r2SCAN+rVV10 run on bare, unpassivated amorphous InGaZnO4, surface Ga atom (bonded to 3 O, and to F of the adsorbate; 1.2 Å below the adsorbate-free surface's top heavy atom) beside intact adsorbed WF6, adsorption density 0.86 nm⁻² (remark: one small patch, and a learned potential made the glass; partly dissociated, with a bond stretched by over 18%; a bond of the surface opens) finished: shortest bond length Ga-O = 1.79 Å, longest bond length Ga-O = 1.87 Å, bond length Ga-F (to the adsorbate) = 1.84 Å